With DFT (PBE), we obtain for ordered Ga$_{0.4}$Al$_{0.6}$Sb (Cm) ((001) in-plane biaxial strain of -3%) a hole effective mass (harmonic mean over directions) of 0.115 m0, an energy difference ΔE with respect to the unstrained lattice of 16.23 meV/atom and a half-trace of the in-plane stress tensor (compression negative) of -2.930 GPa.
With DFT-LDA, we obtain for ordered Hf$_{0.75}$Zr$_{0.25}$O$_2$ (C2/m) ((001) in-plane biaxial strain of -2%) a hole effective mass (harmonic mean over directions) of 2.371 m0, an energy difference ΔE with respect to the unstrained lattice of 9.810 meV/atom and a half-trace of the in-plane stress tensor (compression negative) of -6.286 GPa.